First-principles data

r2SCAN meta-GGA gives an O atom (bonded to 3 In; 3.31 Å from the defect) at interstitial H (charge -1; as H on metal; nearest metals In at 1.9 Å, In at 2.8 Å, In at 2.8 Å, In at 3.1 Å and In at 3.5 Å) in non-crystalline In2O3 (remark: not checked against measurements; a learned potential made the glass; usually not the lowest form at this charge; without the cell's charged background, about 0.2 eV higher per unit of positive charge; with the core hole its sign may differ) an O 1s XPS binding energy shift (initial-state approximation) referenced to the mean of all O sites in the defect-free film of -0.42 eV and an O 1s binding energy shift without final-state effects, relative to the same atom in the absence of the defect of 0.01 eV.
r2SCAN meta-GGA predicts that an O atom (bonded to 1 In and 3 Zn; 3.11 Å from the defect) at an O vacancy (charge 0; the missing O was bonded to 2 In and 1 Zn; nearest metals In at 1.2 Å, In at 2.1 Å, Zn at 2.2 Å, Zn at 3.1 Å and In at 3.4 Å) in In-Zn-O in the amorphous phase (In:Zn at. ratio 5:1) (remark: not checked against measurements; a learned potential made the glass; with the core hole its sign may differ) has an O 1s XPS binding energy shift (initial-state approximation) referenced to the mean of all O sites in the defect-free film of 0.45 eV and an O 1s binding energy shift without final-state effects, relative to the same atom in the absence of the defect of 0.17 eV.
r2SCAN meta-GGA gives an O atom (bonded to 3 Zn; 2.80 Å from the defect) at an O vacancy holding one H (charge -1; as H on metal; the missing O was bonded to 1 Ga and 3 Zn; nearest metals Zn at 1.5 Å, Ga at 1.7 Å, Zn at 2.0 Å, Zn at 2.3 Å and Ga at 3.4 Å) in amorphous In-Ga-Zn oxide (In:Ga:Zn = 1:3:6) (remark: not checked against measurements; a learned potential made the glass; metals trap two of the electrons, and in HSE06 such forms are almost never as stable as charge +1; without the cell's charged background, about 0.2 eV higher per unit of positive charge; with the core hole its sign may differ) an O 1s XPS binding energy shift (initial-state approximation) referenced to the mean of all O sites in the defect-free film of -0.67 eV and an O 1s binding energy shift without final-state effects, relative to the same atom in the absence of the defect of -0.07 eV.
r2SCAN meta-GGA predicts that an O atom (bonded to 1 In and 3 Zn; 3.27 Å from the defect) at interstitial H (charge +1; as a hydroxyl; nearest metals Zn at 2.4 Å, Zn at 2.4 Å, Zn at 2.4 Å, Zn at 2.6 Å and In at 2.7 Å) in amorphous In-Ga-Zn oxide (In:Ga:Zn = 1:1:4) (remark: not checked against measurements; a learned potential made the glass; includes a lasting rearrangement of the glass; without the cell's charged background, about 0.2 eV higher per unit of positive charge; with the core hole its sign may differ) has an O 1s XPS binding energy shift (initial-state approximation) referenced to the mean of all O sites in the defect-free film of -0.33 eV and an O 1s binding energy shift without final-state effects, relative to the same atom in the absence of the defect of -0.01 eV.
r2SCAN meta-GGA predicts that an O atom (bonded to 1 In and 2 Ga; 2.73 Å from the defect) at an O vacancy (charge 0; the missing O was bonded to 3 In and 1 Ga; nearest metals In at 1.7 Å, In at 2.3 Å, Ga at 2.5 Å, Ga at 2.8 Å and In at 2.8 Å) in amorphous In-Ga-Zn-O (In:Ga:Zn = 2:3:1) (remark: not checked against measurements; a learned potential made the glass; with the core hole its sign may differ) has an O 1s XPS binding energy shift (initial-state approximation) referenced to the mean of all O sites in the defect-free film of -0.30 eV and an O 1s binding energy shift without final-state effects, relative to the same atom in the absence of the defect of -0.03 eV.
r2SCAN meta-GGA predicts that an O atom (bonded to 1 Ga and 3 Zn; 3.99 Å from the defect) (the lower in shift of 2 such) at an O vacancy (charge +2; the missing O was bonded to 2 Ga and 1 Zn; nearest metals Zn at 2.8 Å, Ga at 2.9 Å, Ga at 3.0 Å, Zn at 3.0 Å and Ga at 3.3 Å) in amorphous Ga-Zn oxide (Ga:Zn = 1:2) (remark: not checked against measurements; a learned potential made the glass; includes a lasting rearrangement of the glass; without the cell's charged background, about 0.2 eV higher per unit of positive charge; with the core hole its sign may differ) has an O 1s XPS binding energy shift (initial-state approximation) referenced to the mean of all O sites in the defect-free film of 0.36 eV and an O 1s binding energy shift without final-state effects, relative to the same atom in the absence of the defect of 0.06 eV.
r2SCAN meta-GGA gives an O atom (bonded to 2 Ga and 1 Zn; 2.89 Å from the defect) at interstitial H (charge -1; as a hydroxyl; nearest metals Ga at 2.5 Å, In at 2.7 Å, In at 2.9 Å, In at 2.9 Å and In at 3.0 Å) in amorphous In-Ga-Zn-O (In:Ga:Zn = 3:2:1) (remark: not checked against measurements; a learned potential made the glass; it may ionize in a larger cell; metals trap two of the electrons, and in HSE06 such forms are almost never as stable as charge +1; includes a lasting rearrangement of the glass; without the cell's charged background, about 0.2 eV higher per unit of positive charge; with the core hole its sign may differ) an O 1s XPS binding energy shift (initial-state approximation) referenced to the mean of all O sites in the defect-free film of 0.09 eV and an O 1s binding energy shift without final-state effects, relative to the same atom in the absence of the defect of 0.03 eV.
r2SCAN meta-GGA predicts that an O atom (bonded to 4 In; 3.51 Å from the defect) at an O vacancy holding two H (charge +2; as one H on metal and a hydroxyl; the missing O was bonded to 2 In and 2 Zn; nearest metals Zn at 2.2 Å, In at 2.2 Å, Zn at 2.3 Å, In at 2.6 Å and In at 2.9 Å) in In-Zn-O in the amorphous phase (In:Zn at. ratio 2:1) (remark: not checked against measurements; a learned potential made the glass; includes a lasting rearrangement of the glass; without the cell's charged background, about 0.2 eV higher per unit of positive charge; with the core hole its sign may differ) has an O 1s XPS binding energy shift (initial-state approximation) referenced to the mean of all O sites in the defect-free film of 0.50 eV and an O 1s binding energy shift without final-state effects, relative to the same atom in the absence of the defect of 0.05 eV.
r2SCAN meta-GGA predicts that an O atom (bonded to 3 Ga; 2.85 Å from the defect) (the lower in shift of 2 such) at an O vacancy holding one H (charge +1; as H on metal; the missing O was bonded to 3 Ga; nearest metals Ga at 1.7 Å, Ga at 1.9 Å, Ga at 2.4 Å, Ga at 3.6 Å and Ga at 3.8 Å) in amorphous In-Ga-Zn oxide (In:Ga:Zn = 1:4:1) (remark: not checked against measurements; a learned potential made the glass; without the cell's charged background, about 0.2 eV higher per unit of positive charge; with the core hole its sign may differ) has an O 1s XPS binding energy shift (initial-state approximation) referenced to the mean of all O sites in the defect-free film of -0.34 eV and an O 1s binding energy shift without final-state effects, relative to the same atom in the absence of the defect of 0.17 eV.
r2SCAN meta-GGA predicts that an O atom (bonded to 1 In, 1 Ga and 2 Zn; 3.72 Å from the defect) at interstitial H (charge -1; as a hydroxyl; nearest metals Zn at 2.6 Å, Zn at 2.7 Å, Ga at 2.7 Å, In at 2.8 Å and Ga at 2.9 Å) in amorphous In-Ga-Zn oxide (In:Ga:Zn = 1:3:2) (remark: not checked against measurements; a learned potential made the glass; metals trap two of the electrons, and in HSE06 such forms are almost never as stable as charge +1; without the cell's charged background, about 0.2 eV higher per unit of positive charge; with the core hole its sign may differ) has an O 1s XPS binding energy shift (initial-state approximation) referenced to the mean of all O sites in the defect-free film of 0.16 eV and an O 1s binding energy shift without final-state effects, relative to the same atom in the absence of the defect of 0.03 eV.
r2SCAN meta-GGA gives an O atom (bonded to 1 In and 3 Ga; to 1 In and 2 Ga without the defect; 3.57 Å from the defect) at interstitial H (charge -1; as a hydroxyl; nearest metals Ga at 2.5 Å, Ga at 2.5 Å, Ga at 2.6 Å, Ga at 2.6 Å and Ga at 3.0 Å) in In-Ga-O in the amorphous phase (In:Ga at. ratio 1:5) (remark: not checked against measurements; a learned potential made the glass; metals trap two of the electrons, and in HSE06 such forms are almost never as stable as charge +1; without the cell's charged background, about 0.2 eV higher per unit of positive charge; with the core hole its sign may differ) an O 1s XPS binding energy shift (initial-state approximation) referenced to the mean of all O sites in the defect-free film of -0.70 eV and an O 1s binding energy shift without final-state effects, relative to the same atom in the absence of the defect of -0.11 eV.
r2SCAN meta-GGA gives an O atom (bonded to 2 Ga and 1 Zn; 3.44 Å from the defect) at interstitial H (charge -1; as a hydroxyl; nearest metals Zn at 2.2 Å, Zn at 2.5 Å, Ga at 2.7 Å, Ga at 2.8 Å and Ga at 3.0 Å) in Ga-Zn-O in the amorphous phase (Ga:Zn at. ratio 1:1) (remark: not checked against measurements; a learned potential made the glass; metals trap two of the electrons; without the cell's charged background, about 0.2 eV higher per unit of positive charge; with the core hole its sign may differ) an O 1s XPS binding energy shift (initial-state approximation) referenced to the mean of all O sites in the defect-free film of 0.09 eV and an O 1s binding energy shift without final-state effects, relative to the same atom in the absence of the defect of -0.02 eV.
r2SCAN meta-GGA gives an O atom (bonded to 1 Ga and 3 Zn; to 1 Ga and 2 Zn without the defect; 2.84 Å from the defect) at interstitial H (charge -1; as a hydroxyl; nearest metals Zn at 2.3 Å, Zn at 2.4 Å, Zn at 2.6 Å, Ga at 2.6 Å and Zn at 2.6 Å) in Ga-Zn-O in the amorphous phase (Ga:Zn at. ratio 1:5) (remark: not checked against measurements; a learned potential made the glass; metals trap two of the electrons, and in HSE06 such forms are almost never as stable as charge +1; includes a lasting rearrangement of the glass; without the cell's charged background, about 0.2 eV higher per unit of positive charge; with the core hole its sign may differ) an O 1s XPS binding energy shift (initial-state approximation) referenced to the mean of all O sites in the defect-free film of 0.04 eV and an O 1s binding energy shift without final-state effects, relative to the same atom in the absence of the defect of 0.70 eV.
r2SCAN meta-GGA gives an O atom (bonded to 2 In and 2 Zn; 2.61 Å from the defect) at an O vacancy holding two H (charge 0; as two H on metals; the missing O was bonded to 3 In and 1 Zn; nearest metals In at 2.0 Å, In at 2.1 Å, Zn at 2.5 Å, In at 2.6 Å and Zn at 3.2 Å) in amorphous In-Ga-Zn oxide (In:Ga:Zn = 2:1:3) (remark: not checked against measurements; a learned potential made the glass; with the core hole its sign may differ) an O 1s XPS binding energy shift (initial-state approximation) referenced to the mean of all O sites in the defect-free film of 0.04 eV and an O 1s binding energy shift without final-state effects, relative to the same atom in the absence of the defect of 0.28 eV.
r2SCAN meta-GGA predicts that an O atom (bonded to 2 In and 2 Zn; 3.67 Å from the defect) at an O vacancy holding two H (charge +2; as one H on metal and a hydroxyl; the missing O was bonded to 3 In and 1 Zn; nearest metals Zn at 1.7 Å, In at 2.0 Å, In at 2.6 Å, In at 3.0 Å and In at 3.6 Å) in In-Zn-O in the amorphous phase (In:Zn at. ratio 1:3) (remark: not checked against measurements; a learned potential made the glass; without the cell's charged background, about 0.2 eV higher per unit of positive charge; with the core hole its sign may differ) has an O 1s XPS binding energy shift (initial-state approximation) referenced to the mean of all O sites in the defect-free film of -0.13 eV and an O 1s binding energy shift without final-state effects, relative to the same atom in the absence of the defect of -0.12 eV.
r2SCAN meta-GGA predicts that an O atom (of a hydroxyl; neighbours Zn at 1.98 Å (which has 4 O), In at 2.27 Å (5 O), In at 2.31 Å (5 O); H at 0.988 Å; 0.99 Å from the defect) at two interstitial H from a split H2 (charge 0; as one H on metal and a hydroxyl; the metals nearest to either H are Zn at 1.6 Å, Zn at 2.5 Å, In at 2.6 Å, In at 2.6 Å and In at 2.8 Å) in amorphous In-Ga-Zn-O (In:Ga:Zn = 1:1:2) (remark: not checked against measurements; a learned potential made the glass; with the core hole its sign may differ) has an O 1s XPS binding energy shift (initial-state approximation) referenced to the mean of all O sites in the defect-free film of 0.56 eV and an O 1s binding energy shift without final-state effects, relative to the same atom in the absence of the defect of 1.42 eV.
r2SCAN meta-GGA predicts that an O atom (bonded to 1 Ga and 2 Zn; 3.15 Å from the defect) at an O vacancy holding one H (charge +1; as H on metal; the missing O was bonded to 2 In and 2 Zn; nearest metals Zn at 1.9 Å, Zn at 1.9 Å, In at 2.1 Å, In at 2.5 Å and Zn at 3.7 Å) in amorphous In-Ga-Zn oxide (In:Ga:Zn = 3:1:1) (remark: not checked against measurements; a learned potential made the glass; without the cell's charged background, about 0.2 eV higher per unit of positive charge; with the core hole its sign may differ) has an O 1s XPS binding energy shift (initial-state approximation) referenced to the mean of all O sites in the defect-free film of -0.20 eV and an O 1s binding energy shift without final-state effects, relative to the same atom in the absence of the defect of 0.17 eV.
r2SCAN meta-GGA gives an O atom (bonded to 2 In and 2 Zn; 3.43 Å from the defect) at an O vacancy holding one H (charge +1; as H on metal; the missing O was bonded to 4 Zn; nearest metals Zn at 1.9 Å, Zn at 2.0 Å, Zn at 2.1 Å, Zn at 2.1 Å and Zn at 3.5 Å) in amorphous In-Zn oxide (In:Zn = 1:5) (remark: not checked against measurements; a learned potential made the glass; without the cell's charged background, about 0.2 eV higher per unit of positive charge; with the core hole its sign may differ) an O 1s XPS binding energy shift (initial-state approximation) referenced to the mean of all O sites in the defect-free film of 0.42 eV and an O 1s binding energy shift without final-state effects, relative to the same atom in the absence of the defect of 0.25 eV.
r2SCAN meta-GGA gives an O atom (bonded to 2 In, 1 Ga and 1 Zn; 3.20 Å from the defect) at an O vacancy holding one H (charge -1; as H on metal; the missing O was bonded to 1 Ga and 3 Zn; nearest metals Zn at 1.6 Å, Zn at 1.8 Å, Ga at 1.9 Å, Zn at 2.0 Å and In at 3.4 Å) in non-crystalline InGaZnO4 (remark: not checked against measurements; a learned potential made the glass; metals trap two of the electrons, and in HSE06 such forms are almost never as stable as charge +1; without the cell's charged background, about 0.2 eV higher per unit of positive charge; with the core hole its sign may differ) an O 1s XPS binding energy shift (initial-state approximation) referenced to the mean of all O sites in the defect-free film of -0.31 eV and an O 1s binding energy shift without final-state effects, relative to the same atom in the absence of the defect of 0.02 eV.
r2SCAN meta-GGA predicts that an O atom (bonded to 1 In, 2 Ga and 1 Zn; 3.78 Å from the defect) at an O vacancy (charge 0; the missing O was bonded to 1 In, 1 Ga and 1 Zn; nearest metals Ga at 1.7 Å, In at 1.8 Å, Zn at 1.9 Å, Ga at 3.7 Å and In at 4.0 Å) in amorphous In-Ga-Zn oxide (In:Ga:Zn = 1:2:1) (remark: not checked against measurements; a learned potential made the glass; with the core hole its sign may differ) has an O 1s XPS binding energy shift (initial-state approximation) referenced to the mean of all O sites in the defect-free film of -0.40 eV and an O 1s binding energy shift without final-state effects, relative to the same atom in the absence of the defect of -0.07 eV.
r2SCAN meta-GGA gives an O atom (neighbours Ga at 1.91 Å (which has 4 O), In at 2.12 Å (5 O), In at 2.21 Å (5 O), In at 2.31 Å (6 O); 2.32 Å from the defect) at an O vacancy (charge 0; the missing O was bonded to 4 In; nearest metals In at 1.7 Å, In at 1.9 Å, In at 2.3 Å, In at 2.4 Å and Ga at 3.5 Å) in amorphous In-Ga oxide (In:Ga = 2:1) (remark: not checked against measurements; a learned potential made the glass; it may ionize in a larger cell; with the core hole its sign may differ) an O 1s XPS binding energy shift (initial-state approximation) referenced to the mean of all O sites in the defect-free film of 0.23 eV and an O 1s binding energy shift without final-state effects, relative to the same atom in the absence of the defect of 0.60 eV.
r2SCAN meta-GGA gives an O atom (bonded to 2 In and 2 Ga; 3.22 Å from the defect) at interstitial H (charge -1; as a hydroxyl; nearest metals Ga at 2.4 Å, In at 2.7 Å, In at 2.8 Å, Ga at 3.0 Å and Ga at 3.1 Å) in In-Ga-O in the amorphous phase (In:Ga at. ratio 1:1) (remark: not checked against measurements; a learned potential made the glass; it may ionize in a larger cell; metals trap two of the electrons, and in HSE06 such forms are almost never as stable as charge +1; without the cell's charged background, about 0.2 eV higher per unit of positive charge; with the core hole its sign may differ) an O 1s XPS binding energy shift (initial-state approximation) referenced to the mean of all O sites in the defect-free film of 0.17 eV and an O 1s binding energy shift without final-state effects, relative to the same atom in the absence of the defect of 0.06 eV.
r2SCAN meta-GGA predicts that an O atom (bonded to 3 Ga; 3.18 Å from the defect) at an O vacancy with one H 2.9 Å away (charge -1; as H on metal; the missing O was bonded to 3 Ga; the metals nearest to the vacant site are Ga at 1.3 Å, Ga at 1.6 Å, Ga at 2.6 Å, Ga at 3.5 Å and Ga at 3.5 Å) in non-crystalline Ga2O3 (remark: not checked against measurements; a learned potential made the glass; metals trap two of the electrons; without the cell's charged background, about 0.2 eV higher per unit of positive charge; with the core hole its sign may differ) has an O 1s XPS binding energy shift (initial-state approximation) referenced to the mean of all O sites in the defect-free film of -0.33 eV and an O 1s binding energy shift without final-state effects, relative to the same atom in the absence of the defect of -0.20 eV.
r2SCAN meta-GGA predicts that an O atom (bonded to 1 In, 2 Ga and 1 Zn; 3.40 Å from the defect) at an O vacancy holding one H (charge -1; as H on metal; the missing O was bonded to 2 In and 1 Ga; nearest metals In at 1.8 Å, In at 1.8 Å, Ga at 2.1 Å, In at 3.1 Å and Ga at 3.2 Å) in amorphous In-Ga-Zn oxide (In:Ga:Zn = 4:2:3) (remark: not checked against measurements; a learned potential made the glass; it may ionize in a larger cell; metals trap two of the electrons, and in HSE06 such forms are almost never as stable as charge +1; without the cell's charged background, about 0.2 eV higher per unit of positive charge; with the core hole its sign may differ) has an O 1s XPS binding energy shift (initial-state approximation) referenced to the mean of all O sites in the defect-free film of 0.05 eV and an O 1s binding energy shift without final-state effects, relative to the same atom in the absence of the defect of -0.11 eV.
r2SCAN meta-GGA gives an O atom (bonded to 4 In; 2.86 Å from the defect) at an O vacancy holding two H (charge 0; as two H on metals; the missing O was bonded to 3 In and 1 Zn; nearest metals Zn at 1.9 Å, In at 2.1 Å, In at 2.2 Å, In at 2.8 Å and In at 3.0 Å) in In-Zn-O in the amorphous phase (In:Zn at. ratio 1:1) (remark: not checked against measurements; a learned potential made the glass; with the core hole its sign may differ) an O 1s XPS binding energy shift (initial-state approximation) referenced to the mean of all O sites in the defect-free film of 0.54 eV and an O 1s binding energy shift without final-state effects, relative to the same atom in the absence of the defect of 0.16 eV.
r2SCAN meta-GGA gives an O atom (bonded to 1 In, 1 Ga and 1 Zn; 3.18 Å from the defect) at an O vacancy holding one H (charge -1; as H on metal; the missing O was bonded to 1 Ga and 2 Zn; nearest metals Zn at 1.6 Å, Ga at 1.6 Å, Zn at 2.6 Å, Zn at 2.7 Å and Zn at 3.4 Å) in amorphous In-Ga-Zn-O (In:Ga:Zn = 2:1:1) (remark: not checked against measurements; a learned potential made the glass; it may ionize in a larger cell; metals trap two of the electrons, and in HSE06 such forms are almost never as stable as charge +1; without the cell's charged background, about 0.2 eV higher per unit of positive charge; with the core hole its sign may differ) an O 1s XPS binding energy shift (initial-state approximation) referenced to the mean of all O sites in the defect-free film of -0.23 eV and an O 1s binding energy shift without final-state effects, relative to the same atom in the absence of the defect of -0.08 eV.
r2SCAN meta-GGA gives an O atom (bonded to 1 In and 3 Zn; to 1 In and 2 Zn without the defect; 2.89 Å from the defect) at an O vacancy (charge +2; the missing O was bonded to 2 In and 2 Zn; nearest metals Zn at 2.1 Å, In at 2.2 Å, In at 2.3 Å, Zn at 2.4 Å and Zn at 3.2 Å) in amorphous In-Ga-Zn-O (In:Ga:Zn = 5:1:6) (remark: not checked against measurements; a learned potential made the glass; without the cell's charged background, about 0.2 eV higher per unit of positive charge; with the core hole its sign may differ) an O 1s XPS binding energy shift (initial-state approximation) referenced to the mean of all O sites in the defect-free film of 0.07 eV and an O 1s binding energy shift without final-state effects, relative to the same atom in the absence of the defect of 0.48 eV.
r2SCAN meta-GGA predicts that an O atom (neighbours In at 1.99 Å (which has 4 O), In at 2.08 Å (6 O), In at 2.11 Å (4 O); 3.26 Å from the defect) at an O vacancy with one H 3.2 Å away (charge -1; as H on metal; the missing O was bonded to 4 In; the metals nearest to the vacant site are In at 1.8 Å, In at 1.8 Å, In at 2.4 Å, In at 3.8 Å and In at 3.8 Å) in amorphous In-Ga oxide (In:Ga = 3:1) (remark: not checked against measurements; a learned potential made the glass; metals trap two of the electrons, and in HSE06 such forms are almost never as stable as charge +1; without the cell's charged background, about 0.2 eV higher per unit of positive charge; with the core hole its sign may differ) has an O 1s XPS binding energy shift (initial-state approximation) referenced to the mean of all O sites in the defect-free film of -0.73 eV and an O 1s binding energy shift without final-state effects, relative to the same atom in the absence of the defect of -1.09 eV.
r2SCAN meta-GGA gives an O atom (neighbours Ga at 1.83 Å (which has 4 O), Ga at 1.90 Å (4 O), Zn at 1.95 Å (4 O)) in Ga-Zn-O in the amorphous phase (Ga:Zn at. ratio 5:1) (no defects, quench #7) (remark: not checked against measurements; a learned potential made the glass) an O 1s XPS binding energy shift (initial-state approximation) referenced to the mean of all O sites in the defect-free film of -0.13 eV.
r2SCAN meta-GGA gives an O atom (neighbours Ga at 1.93 Å (which has 4 O), In at 2.11 Å (5 O), In at 2.13 Å (5 O), In at 2.24 Å (6 O)) in amorphous In-Ga-Zn oxide (In:Ga:Zn = 4:1:1) (defect-free, quenched sample 5) (remark: not checked against measurements; a learned potential made the glass) an O 1s XPS binding energy shift (initial-state approximation) referenced to the mean of all O sites in the defect-free film of 0.86 eV.
r2SCAN meta-GGA predicts that an O atom (bonded to 1 In and 2 Ga; 3.84 Å from the defect) (the lower in shift of 2 such) at an O vacancy (charge +2; the missing O was bonded to 1 In and 2 Ga; nearest metals Ga at 2.0 Å, Ga at 2.1 Å, In at 2.2 Å, Ga at 3.3 Å and Ga at 3.5 Å) in amorphous In-Ga oxide (In:Ga = 1:2) (remark: not checked against measurements; a learned potential made the glass; without the cell's charged background, about 0.2 eV higher per unit of positive charge; with the core hole its sign may differ) has an O 1s XPS binding energy shift (initial-state approximation) referenced to the mean of all O sites in the defect-free film of 0.24 eV and an O 1s binding energy shift without final-state effects, relative to the same atom in the absence of the defect of 0.17 eV.
r2SCAN meta-GGA gives an O atom (bonded to 3 In and 1 Zn; to 2 In and 2 Zn without the defect; 1.90 Å from the defect) at an O vacancy (charge +2; the missing O was bonded to 2 In and 1 Zn; nearest metals In at 1.7 Å, In at 2.4 Å, Zn at 2.8 Å, Ga at 3.1 Å and Zn at 3.5 Å) in amorphous In-Ga-Zn oxide (In:Ga:Zn = 2:1:2) (remark: not checked against measurements; a learned potential made the glass; without the cell's charged background, about 0.2 eV higher per unit of positive charge; with the core hole its sign may differ) an O 1s XPS binding energy shift (initial-state approximation) referenced to the mean of all O sites in the defect-free film of 0.29 eV and an O 1s binding energy shift without final-state effects, relative to the same atom in the absence of the defect of -0.06 eV.